First-principles data

HfTiO4 [C2], (100) surface, 7.3 Å film by DFT (PBEsol) → electron affinity 4.51 eV